First-principles data

| formula | system | method | remark | quadrupole coupling C_Q of ²H [MHz] | field-gradient asymmetry η |
|---|---|---|---|---|---|
| InGaZnO4 (amorphous, quench rate = 270 K/ps) | H atom (of a hydroxyl; nearest O at 0.982 and 2.33 Å; its O has Ga at 1.93 Å (which has 4 O), Ga at 2.05 Å (5 O), In at 2.57 Å (5 O)) at interstitial H (charge +1; as a hydroxyl; nearest metals Ga at 2.3 Å, Ga at 2.5 Å, In at 3.2 Å, Ga at 3.4 Å and In at 3.5 Å) | HSE06 on r²SCAN geometries | such values missed their lab check, which had only other elements; a learned potential made the glass; includes a lasting rearrangement of the glass | 0.252 | 0.07 |